Computed values

Within a mean-field microkinetic model on r2SCAN+rVV10//rev-vdW-DF2 (worse than guessing on published processes), CoSi2 growth by thermal ALD from cobalt acetylacetonate, Co(acac)2, and then Si3H8 on silicon-terminated CoSi2(111) (doses: 10 Pa for 2 s then 100 Pa for 10 s, with 5 s purges, acac: acetylacetonate) (remark: this model missed its lab check; growth from the precursor alone may be false; the model has no sink for the precursor's carbon, so any that stays limits growth; the precursor may be bound too weakly, as this method favours another spin; saturation is unsure, as dense layers rebuild the surface; no growth of CoSi2, with solid C favoured; that may be false, as this functional puts deposition too far uphill; not yet steady) is found to have a net Co growth per cycle (300 °C) of 0.0066 atoms/nm² and a net Si growth per cycle (300 °C) of 0.013 atoms/nm².
Within ωB97M-V//ωB97X-D3(BJ), gaseous TaPhF4 (name: tetrafluoro(phenyl)tantalum) is found to have a C 2p share of the orbital emptied by vertical ionization of 98 % and a root-mean-square radius of the orbital emptied by vertical ionization of 1.8 Å.
An O atom (bonded to 2 In and 1 Zn at 1.92 to 2.14 Å) in a-InGaZnO (In:Ga:Zn = 3:1:1) (defect-free, quenched sample 1) was studied in r2SCAN with semicore states (remark: such values missed their lab check; a learned potential made the glass; the sign means little, as η is near 1), where its quadrupole coupling C_Q of ¹⁷O equals 4.64 MHz.
trimethyl(pyrrolidino)silane adsorbed on bare Co(0001) (coverage 0.68 per nm², reacted: split into SiC6H14N (on Co) and CH3 (on Co), 1 Si-C bond opened) was studied in vdW-DF2 (remark: the same calculation in r2SCAN+rVV10 missed its lab check; other products may be lower), where its reactive adsorption energy from the gas (negative if exothermic) equals -0.33 eV.
Within transition-state theory with Eckart tunneling on PW6B95-D3(BJ)//ωB97X-D3(BJ), the gas-phase protolysis NbF5 + HCl → NbClF4 + HF (remark: the same calculation in ωB97M-V missed its lab check on rates) is found to have a log10 of the rate constant in cm³ molecule⁻¹ s⁻¹ (100 °C, high-pressure limit) of -17.6, a log10 of the rate constant in cm³ molecule⁻¹ s⁻¹ (200 °C, high-pressure limit) of -16.6, a log10 of the rate constant in cm³ molecule⁻¹ s⁻¹ (300 °C, high-pressure limit) of -15.9 and a log10 of the rate constant in cm³ molecule⁻¹ s⁻¹ (400 °C, high-pressure limit) of -15.4.
Within r2SCAN+rVV10, the band of the bend of OH bonded to Si (mixed with the Si-O stretch of OH bonded to Si; motion of the slab's own bonds; 4 modes per cell) at the reacting site before the step O-H* + SiMe2(NMe2)2 → O-SiMe(NMe2)2* + CH4 on α-cristobalite SiO2(101) with 4.9 single silanols per nm² (1.6 nm² cell) is found to have a share of the named motion in the band of 59 %.
Within r2SCAN+rVV10//rev-vdW-DF2, C2 adsorbed on the Si-terminated C54 TiSi2(111) surface (remark: the same calculation in rev-vdW-DF2 missed its lab check) is found to have a formation energy (against CH4(g) and H2(g)) of 4.09 eV.
Within HSE06 ΔSCF on r2SCAN+rVV10 geometries, a surface O atom (bonded to H and Hf, and to Al of the adsorbate; donating an H bond to O; 1.1 Å below the adsorbate-free surface's top heavy atom) beside intact adsorbed AlMe2Cl on non-crystalline HfO2 carrying 6.7 OH per nm² of surface (coverage 0.84 per nm²) (remark: its lab check passed, but had no case like this; one small patch, and a learned potential made the glass) is found to have a core-level O 1s binding energy (from the vacuum level of the adsorbate-free surface, calibrated to one measured line) of 536.15 eV and a core-level O 1s binding-energy shift (relative to the substrate's own line) of 1.80 eV.
the intermediate in the aqueous cleavage of the Si-N bond of Si(NHSiH3)3-NH2 (a cluster model of silicon nitride) by NH2OH (by its O) (3 further explicit waters, etchant at 1 mol/L, associative path; at this point: adduct) was studied in ωB97M-V/SMD//B3LYP-D4, where its Si-N Wiberg bond order (bond to the leaving group) equals 0.40, its intrinsic atomic orbital charge on the central Si equals 1.69 e, its intrinsic atomic orbital charge on the leaving N equals -0.76 e and its Si-O Wiberg bond order (new bond) equals 0.51.
ZrO2 (Pca2₁) ((001) film at +1% biaxial strain, lowest unconstrained path found for polarization reversal in 32 formula units) was studied in r²SCAN (remark: not checked against measurements), where its switching barrier equals 38.1 meV per formula unit.
Within r²SCAN, the coherent twin boundary on (111) in InSb in F-43m (a rotation twin, under 2% compressive biaxial strain in the plane) is found to have an expansion normal to the fault of 0.002 Å and a step in an electron's potential energy across the fault (going towards the cation face) of -0.005 eV.
a single gas-phase pair of neutral N and Au atoms (lowest electronic state found, positive if the Au end is positive) was studied in scalar-relativistic r2SCAN, where its dipole moment (0.2 Å apart) equals 0.29 D, its dipole moment (0.25 Å apart) equals -0.03 D, its dipole moment (0.3 Å apart) equals 0.04 D, its dipole moment (0.35 Å apart) equals 0.74 D, its dipole moment (0.4 Å apart) equals 1.07 D and its dipole moment (0.45 Å apart) equals -0.63 D.
Within LDA on r2SCAN+rVV10 geometries, a free-standing HfO2 slab (parent phase: polar orthorhombic Pca21, orientation: (100), cation layers: 6) (polar axis c, 1×2 cell, bare, doped with 1 Ti for Hf per 51 Å² cell, dopants in the outermost cation layer) (remark: the same calculation in r2SCAN+rVV10 missed its lab check; the doped film is only metastable with the dopants in the middle) is found to have a segregation energy from the film's middle (negative if favorable) of -1.053 eV per Ti.
The removal of one surface atom as SiI4(g) on Si0.5Ge0.5(100)-(2×1), with one H on each dimer atom, after replacing 6.5 H per nm² by I (1.23 nm² cell) was studied in HSE06//r2SCAN+rVV10 (remark: not checked against measurements; an upper bound; one random arrangement of the alloy), where its removal energy (at the easiest site found, with any ligands taken from the surface) equals 3.30 eV.
Within r²SCAN, a Zn atom (neighbours O at 1.94, 1.96 and 2.24 Å; H at 1.61 Å; nearest metal Zn at 2.57 Å; 1.61 Å from the defect) at interstitial H (charge -1; as H on metal; nearest metals Zn at 1.6 Å, Zn at 2.0 Å, Ga at 2.5 Å, In at 3.2 Å and In at 3.2 Å) in a-InGaZnO (In:Ga:Zn = 4:2:3) (remark: such values missed their lab check; a learned potential made the glass; usually not the lowest form at this charge) is found to have a quadrupole coupling C_Q of ⁶⁷Zn of 33.2 MHz and a field-gradient asymmetry η of 0.64.
An In atom (bonded to 6 O at 2.06 to 2.42 Å; 0.1 Å into the amorphous InGaZnO4 from the interface) in a stack of amorphous SiO2 on amorphous InGaZnO4 (model 2) was studied in HSE06 ΔSCF (remark: atoms' shifts narrowly missed their lab check; one small model of the interface), where its core-level In 3d binding-energy shift (relative to the mean line inside the amorphous InGaZnO4) equals -0.16 eV.
Within r2SCAN+rVV10, an Al atom (bonded to 3 C) of gaseous trimethylaluminium (AlMe3) (isolated molecule) is found to have a bond length Al-C of 1.95 Å.
Within HSE06, Y substituting for Cd in wurtzite cadmium monosulfide (with the pure elements as reservoirs) (remark: a hybrid suits this metal reservoir poorly; not checked against measurements) is found to have a formation energy with Fermi level in mid gap of -3.41 eV, a most stable charge with Fermi level in mid gap of 1 e and a formation energy with Fermi level at valence band top (charge +1) of -4.52 eV.
an anatase TiO2 supercell of 24 formula units with 2 Ti replaced by Al and 1 O vacancy (lowest arrangement found, stress-free, space group P2/m, the ideal anatase cell's axes a ≤ b) was studied in LDA (remark: the same calculation in PBEsol on the r2SCAN+rVV10 structure missed its lab check), where its optical permittivity along a equals 6.41, its optical permittivity along b equals 6.22 and its optical permittivity along c equals 5.89.
the gas-phase ligand exchange Ru(Me-amd)2(CO)2 + Si2H6 → RuH(Me-amd)(CO)2 + CH3NC(CH3)N(CH3)SiH2SiH3 (Me-amd: N,N'-dimethylacetamidinate) was studied in PBE0-D3(BJ)//ωB97X-D3(BJ) (remark: not checked against measurements), where its transition-state enthalpy at 298 K (relative to the separated reactants, singlet path, step 1 of 2) equals 57.2 kJ/mol.
wurtzite AlN alloyed with Zn and Si at 16.7% and 16.7% of the cation sites, respectively ((0001) film at +3% biaxial strain, one quasi-random Al32Zn8Si8N48 cell) was studied in r2SCAN+rVV10, where its volume per cation site equals 21.65 Å³, its c/a ratio equals 1.539, its mean internal parameter u equals 0.3870 and its mean in-plane stress (positive if tensile) equals 12.3 GPa.
Within harmonic transition-state theory on r2SCAN+rVV10//rev-vdW-DF2, Al(CH3)2ClF(ads) → Al(CH3)2Cl(ads) + F(ads) on RhAl(110) with mixed Al/Rh termination (remark: the same calculation in rev-vdW-DF2 missed its lab check on barriers; only an estimate, as no saddle converged) is found to have a log10 of the forward rate constant in s⁻¹ (200 °C) of 2.1, a log10 of the forward rate constant in s⁻¹ (300 °C) of 3.8, a log10 of the forward rate constant in s⁻¹ (400 °C) of 5.0 and a log10 of the backward rate constant in s⁻¹ (300 °C, per site at unit coverages) of 7.7.
an unsupported (11-20) slab of corundum-type α-Ga2O3 (space group R-3c) containing 2 cation layers (indexed on a 5.0 × 5.0 × 13.4 Å cell, bare) was studied in HSE06 on r2SCAN+rVV10 geometries (remark: not checked against measurements; it may have no barrier to the lower form; only metastable; the k-mesh can miss a band edge), where its electron affinity (from the bulk band edge, mean of both faces) equals 4.43 eV.
Within HSE06, a Si dangling bond (backed by three Si, a centre of the Pb family) near the interface of Si4O5N2/Si(001) (0.9 Å into the Si from interface 1, total charge 0, reaction: Si-H + HF → Si-F + H2) (remark: one path at one site in one model; the reactants have a lower arrangement; not checked against measurements) is found to have an energy of the initial state relative to the neutral passivated site alone and HF in the gas of 0.75 eV.